With transition-state theory on r²SCAN+rVV10 (no better than guessing on published processes), we obtain for the initial uptake of tricarbonyl(trimethylenemethane)ruthenium after the inhibitor trimethoxy(propyl)silane (100 Pa; a layer with a one-molecule gap in each cell wherever it stays) on bare TiN(100) versus amorphous SiO2 with 4.1 OH per nm² (precursor at 10 Pa) (remark: this method missed its lab check on sticking probabilities; first steps on ideal surfaces, not a film's selectivity; one patch of a glass that a learned potential made; the limits are for a further step that takes 1 s or no time; the reference surface relaxed to a lower form; the slab has a lower form; this approach missed its lab check on selectivity) a lower limit of the base-10 logarithm of the rate of uptake on TiN(100) relative to that on SiO₂ at 250 °C of 3.7, a lower limit of the base-10 logarithm of the rate of uptake on TiN(100) relative to that on SiO₂ at 350 °C of 1.2, an upper limit of log10 of the uptake rate on TiN(100) over that on SiO₂ at 250 °C of 8.7 and an upper limit of log10 of the uptake rate on TiN(100) over that on SiO₂ at 350 °C of 10.1.